First-principles data

CaMgIn₂ (Fm-3m) by DFT (r2SCAN) (remark: may be too low, without LO-TO splitting) → phonon cut-off frequency ν_max 205 1/cm
LiMnPO4 (Cmcm) by r2SCAN+U → phonon cut-off frequency ν_max 1154 1/cm, highest long-wavelength LO phonon frequency ω_LO 1154 1/cm, DOS-weighted average phonon frequency ω_av 455 1/cm, Debye temperature from the mean lattice vibrational frequency 873 K, largest phonon DOS gap 284 1/cm, vibrational zero-point energy 84.7 meV per atom
Ba(BrO₃)₂ (C2/c) by DFT (r2SCAN) → phonon cut-off frequency ν_max 849 1/cm, highest long-wavelength LO phonon frequency ω_LO 849 1/cm, DOS-weighted average phonon frequency ω_av 332 1/cm, Debye temperature from the mean lattice vibrational frequency 637 K, largest phonon DOS gap 292 1/cm, vibrational zero-point energy 61.7 meV per atom
cubic K3Sb (Fm-3m) by r2SCAN+rVV10 → phonon cut-off frequency ν_max 145 1/cm, highest long-wavelength LO phonon frequency ω_LO 132 1/cm